Simulation summary

amorphous In-Ga-Zn oxide (In:Ga:Zn = 4:1:1), O atom (neighbours Ga at 1.88 Å (which has 4 O), Ga at 1.96 Å (4 O), Zn at 2.15 Å (3 O), In at 2.16 Å (5 O); 2.33 Å from the defect) at an O vacancy (charge 0; the missing O was bonded to 2 In, 1 Ga and 1 Zn; nearest metals Zn at 1.7 Å, Ga at 2.0 Å, In at 2.4 Å, In at 2.6 Å and Ga at 3.2 Å) by LAK ΔSCF on r2SCAN geometries (remark: not checked against measurements; a learned potential made the glass) → ΔBE(O 1s) relative to the O mean in the defect-free film 1.25 eV
alpha-alumina, Zr-Hf pair (Zr(Al)–Hf(Al)), global-minimum configuration found for each charge state by HSE06 hybrid DFT (remark: the supercell may bias an open shell's anisotropy; not checked against measurements) → defect level E(+1/0) − Ev, hydrostatic strain with ΔV/V₀ = -1.5% 5.885 eV, defect level E(+1/0) − Ev, hydrostatic strain with ΔV/V₀ = +1.5% 5.843 eV, thermodynamic transition level ε(+1/0) relative to the valence band maximum under -2% biaxial strain in the (001) plane 5.919 eV, thermodynamic transition level ε(+1/0) relative to the valence band maximum under +2% biaxial strain in the (001) plane 5.581 eV, CTL (+1/0) from the valence band edge at -1% strain, [100] uniaxial loading, most favourable orientation 5.873 eV, CTL (+1/0) from the valence band edge at +1% strain, [100] uniaxial loading, most favourable orientation 5.814 eV
gaseous TeH(SiMe3), name: hydrido(trimethylsilyl)tellurium by binary-encounter-Bethe (BEB) theory on G0W0 levels//ωB97X-D3(BJ) (remark: this method missed its lab check) → total electron ionization (EI) cross-section maximum 19.5 Å²
4H-SiC(0001), with one OH on each top Si atom, ordered monolayer of the silanetriol C10H7F17O3Si (O-H* + R-Si(OH)3 → O-Si(OH)2R* + H2O, R = 1H,1H,2H,2H-perfluorodecyl), 2-molecule cell, 3.49 molecules/nm² by rev-vdW-DF2 (remark: not checked against measurements; on the hexagonally stacked one of this polytype's two terraces; the silanes aren't cross-linked) → per-molecule reaction energy ΔEr (from the uncoated surface and gaseous reactant, ΔEr < 0 favorable) -1.10 eV, reaction energy per unit area relative to the uncoated surface and gas-phase molecules (negative = favorable) -3.9 eV/nm²
Al(C2H5)2Cl adspecies on the Al termination of NiAl(100) by RPBE//rev-vdW-DF2 (remark: the same calculation in rev-vdW-DF2 missed its lab check on binding energies; some starts fell apart, so it may be short-lived) → ΔG_ads (harmonic approximation, 200 °C, 10 Pa) 0.39 eV, ΔG_ads (harmonic approximation, 300 °C, 10 Pa) 0.67 eV, ΔG_ads (harmonic approximation, 400 °C, 10 Pa) 0.94 eV
bare (-111) surface of monoclinic ZrO2, reaction AlMe2(OiPr) → AlMe(OiPr)* + Me* (dissociative adsorption), cell area 1.33 nm² by r2SCAN+rVV10 (remark: so low a frequency is only rough) → imaginary wavenumber of the transition state (lower limit) 165 cm⁻¹
amorphous ternary oxide containing gallium and zinc in a mole ratio of 1 to 5, O atom (of a hydroxyl; neighbours Zn at 1.97 Å (which has 4 O), Zn at 2.04 Å (4 O), Zn at 2.12 Å (5 O); H at 0.987 Å; 0.99 Å from the defect) at interstitial H (charge +1; as a hydroxyl; nearest metals Zn at 2.4 Å, Zn at 2.4 Å, Zn at 2.5 Å, Zn at 2.5 Å and Zn at 2.7 Å) by r2SCAN with half a core hole (remark: such values missed their lab check; a learned potential made the glass) → O K-edge NEXAFS onset shift referenced to the same atom without the defect 2.02 eV, E_centroid(with defect) − E_centroid(without defect) for the same atom's O K-edge absorption 1.07 eV
β-Si3N4(0001) with 6.0 NH2 and 6.0 NH per nm², C atom (in C4H12N2Sb; bonded to 3 H and N; one of 4 alike) of the adsorbed product of the step N-H* + Sb(NMe2)3 → N-Sb(NMe2)2* + HNMe2, coverage 0.67 per nm² by PBEsol ΔSCF on r2SCAN+rVV10 geometries (remark: its lab check passed, but had no case like this; the product may have lower forms; less sure, as electrons probably drifted into a level that the hole pulls down) → BE(C 1s) relative to E_vac of the surface prior to adsorption (single-line experimental calibration) 289.75 eV